crystal	symmetry	case	functional	volume [Å³/atom]
NaLiH4O2BrI	Pm	-	PBEsol	15.3
MgCdZnTe3	R3m	-	PBEsol	31.8
GdCuOSe	P4/nmm	+2.25% uniaxial strain along [100]	PBEsol	16.2
LaPt5Al2	I4/mmm	-	PET-OMat-S (machine-learned potential)	16.9
Cs2AuAs	Cmcm	at 6 GPa	PBEsol	28.6
CsAuTe3	C2/c	-	r2SCAN	39.8
InGa5P5Sb	P3m1	(0001) biaxial strain, ε = +1.2%	SevenNet-0 (machine-learned potential)	23.4
V3IrGeSi3	R3	-	PBEsol	13.2